Calculated properties

At the DFT (r2SCAN) level, Na₂Ba₂B₁₀O₁₇(OH)₂ (No. 5) shows an average Bader volume of Na of 9.4 Å^3, an average Bader volume of Ba of 23.1 Å^3, an average Bader volume of H of 1.6 Å^3, an average Bader volume of B of 1.3 Å^3 and an average Bader volume of O of 14.5 Å^3.
According to DFT (r2SCAN), Ag₆CuS₄ (No. 5) has an average Bader volume of Ag of 18.5 Å^3, an average Bader volume of Cu of 11.0 Å^3 and an average Bader volume of S of 21.1 Å^3.
According to DFT (r2SCAN), In₃Al₁₃S₂₁ (No. 8) has an average Bader volume of In of 33.4 Å^3, an average Bader volume of Al of 5.2 Å^3 and an average Bader volume of S of 33.0 Å^3.
At the DFT (r2SCAN) level, ZrAu₂Zn₂ (No. 63) shows an average Bader volume of Zr of 13.6 Å^3, an average Bader volume of Au of 21.9 Å^3 and an average Bader volume of Zn of 14.1 Å^3.
At the DFT (r2SCAN) level, LiNd₄Ge₄ (No. 62) shows an average Bader volume of Li of 4.1 Å^3, an average Bader volume of Nd of 22.7 Å^3 and an average Bader volume of Ge of 32.7 Å^3.
At the DFT (r2SCAN) level, MgCd₂S₃ (No. 36) shows an average Bader volume of Mg of 6.4 Å^3, an average Bader volume of Cd of 20.5 Å^3 and an average Bader volume of S of 33.1 Å^3.
At the DFT (r2SCAN) level, Ni₅GaB (No. 123) shows an average Bader volume of Ni of 10.8 Å^3, an average Bader volume of Ga of 10.9 Å^3 and an average Bader volume of B of 7.6 Å^3.
At the r2SCAN+rVV10 level, Rb2YAcSe4 (P2/m) shows an average Bader volume of Rb of 29.1 Å^3, an average Bader volume of Y of 16.0 Å^3, an average Bader volume of Ac of 25.6 Å^3 and an average Bader volume of Se of 41.2 Å^3.
According to DFT (r2SCAN), CeRu₂CP (No. 63) has an average Bader volume of Ce of 17.9 Å^3, an average Bader volume of Ru of 15.5 Å^3, an average Bader volume of C of 11.2 Å^3 and an average Bader volume of P of 15.3 Å^3.
According to DFT (r2SCAN), UScTc₂ (No. 123) has an average Bader volume of U of 18.4 Å^3, an average Bader volume of Sc of 11.2 Å^3 and an average Bader volume of Tc of 21.2 Å^3.
According to DFT (r2SCAN), WNiPt₆ (No. 139) has an average Bader volume of W of 12.2 Å^3, an average Bader volume of Ni of 10.0 Å^3 and an average Bader volume of Pt of 16.0 Å^3.
At the DFT (r2SCAN) level, Na3U2TiS6 (C2/m) shows an average Bader volume of Na of 9.2 Å^3, an average Bader volume of U of 20.3 Å^3, an average Bader volume of Ti of 11.5 Å^3 and an average Bader volume of S of 30.6 Å^3.
At the r2SCAN+rVV10 level, BaAl₄Se₇ (No. 31) shows an average Bader volume of Ba of 30.2 Å^3, an average Bader volume of Al of 6.1 Å^3 and an average Bader volume of Se of 36.7 Å^3.
At the DFT (r2SCAN) level, Na₄SiS₄ (sodium orthothiosilicate) (No. 114) shows an average Bader volume of Na of 10.1 Å^3, an average Bader volume of Si of 5.9 Å^3 and an average Bader volume of S of 38.0 Å^3.
According to r2SCAN+rVV10, C10H14N2O8P2Zn2 (P21/c) has an average Bader volume of N of 14.1 Å^3, an average Bader volume of H of 5.5 Å^3, an average Bader volume of Zn of 11.0 Å^3, an average Bader volume of C of 10.8 Å^3, an average Bader volume of P of 3.8 Å^3 and an average Bader volume of O of 18.1 Å^3.
According to r2SCAN+rVV10, Ca₄BiAsN (No. 107) has an average Bader volume of Ca of 14.3 Å^3, an average Bader volume of Bi of 51.9 Å^3, an average Bader volume of As of 45.9 Å^3 and an average Bader volume of N of 18.4 Å^3.